We ran PBEsol on diffusion of the Ti_Ni-V_Ni complex in fcc Ni (path: the lowest for long-range travel) and found that its activation barrier for hopping is 1.20 eV.